According to SG4, Cu3AuS2 in R32 has a theoretical band gap of 0.9 eV.
According to GFN1-xTB (tight binding), AgCu7 in Fm-3m (remark: without LO-TO splitting) has a highest optical phonon frequency at Γ of 185 cm⁻¹.